DFT results

P63/mmc InSe(0001) on Fm-3m K2Pt(111) | r²SCAN+rVV10 | W_sep 0.25 J/m² | smallest cross-interface atomic separation 3.23 Å | interface dipole 1.29 eV